Calculated properties

gas-phase reaction HfCpCl3 + HOSiH2OSiH2OH → Hf(OSiH2OSiH2OH)CpCl2 + HCl, second reactant: a molecular model of a pair of neighbouring silanols; surface modeled: silica; ωB97M-V//ωB97X-D3(BJ) (remark: another of the model's groups binds in the highest saddle, which may lie too low); Eckart tunneling factor at the highest transition state (100 °C) 1; Eckart tunneling factor at the highest transition state (200 °C) 1; Eckart tunneling factor at the highest transition state (300 °C) 1; Eckart tunneling factor at the highest transition state (400 °C) 1
an isolated pair of neutral Mo and In atoms, lowest electronic state found, head-on collision, by centre-of-mass energy; scalar-relativistic MP2 (remark: not checked against measurements); distance of closest approach (at 1 eV) 2.211 Å; distance of closest approach (at 3 eV) 2.038 Å; distance of closest approach (at 100 eV) 1.199 Å; distance of closest approach (at 300 eV) 0.938 Å; distance of closest approach (at 1000 eV) 0.700 Å; distance of closest approach (at 3000 eV) 0.4983 Å
Ir(211) with adsorbed CCC; rev-vdW-DF2; net Bader charge on the adsorbate -0.81 e; work function change on adsorption (one adsorbate per 1.09 nm²) 0.04 eV; highest harmonic wavenumber of the adsorbate 1396 cm-1
one K atom on free-standing graphene with a six-atom hole (one ring) whose 6 rim atoms are replaced by O, where it lands; r2SCAN+rVV10 (remark: this method missed its lab check); distance from the sheet's mid-plane 0.01 Å
Mg-Si co-doped wurtzite AlN with 16.7% Mg and 16.7% Si on the cation sites, relaxed lattice parameters and positions (zero stress), one Al₃₂Mg₈Si₈N₄₈ SQS, no configurational averaging; r2SCAN+rVV10 (remark: this method missed its lab check); optical permittivity perpendicular to c 4.24; optical permittivity along c 4.42
CF₂CF₂CFO⁺ (rearranged) + F + 2e⁻ channel in the electron ionization of gas-phase C₂F₅COF, parent molecule: pentafluoropropionyl fluoride; B2GP-PLYP-D3(BJ)//ωB97X-D3(BJ) (remark: this method's mean absolute error is over its lab check's limit); thermochemical threshold energy at 0 K 14.13 eV
2H-WSe₂, W-site vacancy complexed with interstitial H, 2H polytype, at the measured lattice, charge -1, atom: W with 1 H at 1.86 Å and 6 Se at 2.53 to 2.55 Å, 1.9 Å from the defect; HSE06 ΔSCF on r2SCAN geometries (remark: such values missed their lab check, which had only other elements; the ground state's spin is unsure); core-level W 4f binding-energy shift (relative to the perfect crystal) -0.23 eV
hydroxylated α-cristobalite SiO₂(101) (single silanols, 4.9 OH/nm²), Ge atom (bonded to 2 H, and to O of the surface) of intact adsorbed GeH2, surface concentration Γ = 0.61 nm⁻²; HSE06 ΔSCF on r2SCAN+rVV10 geometries (remark: not checked against measurements; a 3p hole stands in for the 3d one; at best metastable, as a reacted form is lower); core-level Ge 3d5/2 binding-energy shift (relative to Ge bonded to 2 H in gaseous GeH2) -1.72 eV
Rh adatom (single) on Rh(111), top layer Rh_3Pb in composition; transition-state theory on PBEsol (remark: not checked against measurements; the added element's arrangement is assumed); rate per path of hopping in the easiest direction (25 °C) 52 s⁻¹; rate per path of hopping in the easiest direction (100 °C) 5900 s⁻¹; rate per path of hopping in the easiest direction (250 °C) 1.3e+06 s⁻¹; rate per path of hopping in the easiest direction (400 °C) 2.6e+07 s⁻¹
2H-WS₂:P (P63/mmc, [P] = 5.7×10²⁰ cm⁻³, 1.56% of S sites), bulk layered compound, periodic impurities in the neutral charge state, lattice vectors from r2SCAN+rVV10 before doping, SOC off; LAK on r2SCAN+rVV10 geometries (remark: the same calculation in HSE06 missed its lab check); optical effective mass along c (undoped host with as many holes in rigid bands) 0.882 m_e; optical effective mass perpendicular to c (undoped host with as many holes in rigid bands) 0.690 m_e
pristine TiN(100), tricarbonyl(trimethylenemethane)ruthenium adsorbed on a full inhibitor layer of benzotriazole (bound by benzotriazole → C6H4N3* + ½ H2; 5.0 per nm²), 1.78 nm² surface unit cell; optB88-vdW//r2SCAN+rVV10 (remark: not checked against measurements); molecular adsorption energy (negative if bound) -0.50 eV
gaseous FeI2(CO)3, name: tricarbonyldiiodoiron; PBE0-D3(BJ)//ωB97X-D3(BJ) (remark: a ground state's spin is unsure); electronic energy of the singlet relative to the triplet 0.08 eV; electronic energy of the quintet relative to the triplet 0.27 eV
the reaction SiCl2F* → SiCl2* + F* on Si-terminated C54-TiSi2(111); harmonic transition-state theory on r2SCAN+rVV10//rev-vdW-DF2 (remark: the same calculation in rev-vdW-DF2 missed its lab check on barriers); log10 of the forward rate constant in s⁻¹ (200 °C) 7.4; log10 of the forward rate constant in s⁻¹ (300 °C) 8.3; log10 of the forward rate constant in s⁻¹ (400 °C) 9.0; log10 of the backward rate constant in s⁻¹ (300 °C, per site at unit coverages) 11.3
asymmetric tilt boundary between (1̄ 5 4̄) and (1̄ 2 1̄) planes of two fcc Cu grains rotated by 19.1° about [111]; GGA-PBEsol (remark: not checked against measurements; a lower structure may exist; sensitive to the k-points; may depend on the cell's size); grain boundary energy 0.94 J/m²
zinc-blende GeSi, substitutional Ta on the Ge site; r2SCAN with HSE06 band edges (remark: such peaks were too low in GaN); emission peak if radiative (hole capture at charge -1) 0.47 eV
gas-phase reaction Ag(hfac)(C2Me2) → Ag(hfac) + butyne, C2Me2: 2-butyne, butyne: 2-butyne, hfac: hexafluoroacetylacetonato; ωB97M-V//PBE0-D3(BJ) (remark: not checked against measurements); bond dissociation enthalpy at 298 K 105.3 kJ/mol; Gibbs energy of reaction at 298 K and 1 bar 58 kJ/mol; Gibbs energy of reaction at 500 K and 1 bar 23 kJ/mol; Gibbs energy of reaction at 700 K and 1 bar -11 kJ/mol
Cl at the coincidence interface of Ir(111) with Ti(0001), one solute atom per 1.02 nm², matched at 16:13 surface cells, rotated by 13.9°, Ti strained by 2.7% and 2.7%; RPBE (remark: the same calculation in r2SCAN missed its lab check; an idealized interface, with no sites tried inside the Ti; the interface's composition is only metastable; a lower structure may exist; a lower, rearranged form isn't counted; the conductor would break within itself first); Rice-Wang change in the work of separation per solute atom (negative if embrittling) (solute on the Ti fracture surface) -6.08 eV
first intermediate on the reaction path for Si–Ge cleavage by HF₂⁻(aq) in SiGe modeled as the SiHF₂-GeH₃ cluster, 3 further explicit waters, etchant at 1 mol/L, associative path; at this point: adduct; B3LYP-D4/C-PCM; Si-Ge distance (bond to the leaving group) 2.400 Å
V-doped polar orthorhombic (Pca2_1) Hf₀.₅Zr₀.₅O₂ with V on 12.5% of the cation sites and compensating vacancies on 3.12% of the cation sites, stress-free, single Zr₁₄Hf₁₃V₄O₆₄ special quasirandom structure, collective polarization reversal through the Pbcm intermediate with oxygen crossing the cation planes; r2SCAN+rVV10 (remark: this method missed its lab check; real films switch at far lower fields); intrinsic coercive field from the path's steepest slope (forward) 15.3 MV/cm; intrinsic coercive field from the path's steepest slope (backward) 27.7 MV/cm
fluorinated α-Al2O3(1-102), with 8.2 terminal F and 8.2 bridging F per nm², etch step *AlF3 + *O + HF(g) + HF(g) → *AlF3-F + *O-H + HF(g) (HF splitting its H-F bond over AlF3 and O, with a second HF as the proton's relay), 1.22 nm² cell; HSE06-D3(BJ)//r2SCAN+rVV10 (remark: not checked against measurements; the surface is metastable, as it has a lower form); reaction energy (from the separated reactants to the separated products) -1.30 eV
single Cu adatom on free-standing pristine graphene under 4% biaxial tensile strain; RPBE on r2SCAN+rVV10 geometries (remark: not checked against measurements); barrier to pass through the sheet from where it lands 7.36 eV
m-HfO₂, substitutional C on the O site complexed with substitutional C on the O site, charge +1, spin 1/2, on the O site with 3 Hf at a mean 2.08 Å and the O site with 3 Hf at a mean 2.08 Å, about C1 symmetry, nucleus: Hf with 5 O at 2.08 to 2.18 Å and 2 C at 2.22 to 2.29 Å, 2.29 Å from the atom with the most spin; r2SCAN on HSE06 geometries (remark: hardly checked against measurements for such a metal; the orbital term is left out, and may be large; the isotropic part lacks core polarization); isotropic ¹⁷⁷Hf hyperfine coupling a -18.5 MHz; axial ¹⁷⁷Hf hyperfine coupling b (A∥ = a + 2b) 14.8 MHz
bilayer of MoSSe (Se-Mo-S from the bottom) on WSe2 in AbA AcA stacking, stacking written from the bottom layer up, anion sites capitalized, lattice mismatch fully accommodated by strain; LDA (remark: not checked against measurements); energy relative to AbA BaB stacking 73.40 meV per unit cell; interlayer spacing between the facing atomic planes 3.765 Å; electrostatic potential step (vacuum above minus below) -727.0 mV
vacancy-compensated Ba-doped HfO₂ in the antipolar Pbca structure, 3.12% Ba on cation sites, 1.56% V_O on O sites, epitaxially strained to the (111) plane of the polar phase at +1% biaxial strain, in its own lowest-energy orientation, single Hf₃₁BaO₆₃ SQS; r2SCAN+rVV10 (remark: not checked against measurements); energy relative to the polar Pca21 film -13.4 meV per formula unit
gas-phase dissociation Mo(O)Et → MoEt + O; ωB97M-V//ωB97X-D3(BJ) (remark: not checked against measurements); bond dissociation energy at 0 K 6.04 eV
elementary step CH₃CHCH₂N(CH₃)CH₃* → CH₃CCH₂N(CH₃)CH₃* + H* at the Ni/Si-terminated (111) surface of NiSi; rev-vdW-DF2 (remark: not checked against measurements); reaction energy (each species adsorbed separately) -0.12 eV
random fcc Au₀.₉₁₇In₀.₀₈₃ solid solution; r²SCAN; lattice constant a 4.146 Å; mean Au-Au bond length 2.931 Å; mean Au-In bond length 2.932 Å; mean In-In bond length 3.094 Å
F adatom on the S side of free-standing monolayer Janus 2H-MoSSe; HSE; highest stable charge 1 e; lowest stable charge -1 e
gas-phase dissociation SiMe(OMe)3⁺ → Si(OMe)3⁺ + CH3; ωB97M-V//ωB97X-D3(BJ) (remark: not checked against measurements); dissociation energy at 0 K 0.68 eV
amorphous In-Ga-Zn-O (In:Ga:Zn = 3:1:2), In atom (with a share of the trapped electrons; neighbours O at 2.17, 2.19 and 2.24 Å; nearest metal Zn at 3.09 Å; 2.58 Å from the defect) at interstitial H (charge -1; as a hydroxyl; nearest metals Ga at 2.4 Å, In at 2.6 Å, In at 2.7 Å, Zn at 3.3 Å and In at 3.6 Å); HSE06 on r2SCAN geometries (remark: such values missed their lab check, which had only other elements; a learned potential made the glass; it may ionize in a larger cell; metals trap two of the electrons, and in HSE06 such forms are almost never as stable as charge +1); quadrupole coupling C_Q of ¹¹⁵In -245 MHz; field-gradient asymmetry η 0.57
polar orthorhombic (Pca21) HfO2 with Ti on 6.25% of the cation sites, clamped to the polar phase's (111) plane at +2% biaxial strain, in its own lowest orientation, one quasi-random Hf30Ti2O64 cell; LDA (remark: not checked against measurements); shortest edge of the pseudocubic cell 4.996 Å; middle edge of the pseudocubic cell 5.010 Å; longest edge of the pseudocubic cell 5.224 Å
neutral Si–N hydrolysis of Si(NHSiH₃)₃-NH₂ (Si3N4 cluster model) in water, in neat water with 3 additional explicit waters, associative route; r2SCAN-D4/SMD//B3LYP-D4 (remark: this method missed its lab check; the change with temperature is unreliable; ωB97M-V's Si-N barriers are far below those from measured etch rates); log10 of the Eyring rate per bond in s⁻¹ (80 °C, in pure water) 0.1; log10 of the Eyring rate per bond in s⁻¹ (160 °C, in pure water) 0.8